Task: estimate the HSE result for Ag2BaSiTe4 (I-42m, no. 121).
Answer: calculated E_g^dir 0.62 eV

Task: estimate the r²SCAN result for KHgPb (P6_3/mmc, no. 194).
Answer: magnetic moment 0.00 μB/atom

Task: estimate the r²SCAN+U result for LiNi2FeO4 (I4/mmm, no. 139).
Answer: atomic volume 9.0 Å3/atom

Q: What does r²SCAN give for A15 Nb3Te?
A: The volumetric mass density is 9.22 g/cc, the E_hull (compound itself excluded from the hull) is 29 meV/atom, the E_coh is 5.62 eV/atom and the total density of states (TDOS) at E_F is 0.51 per eV per atom.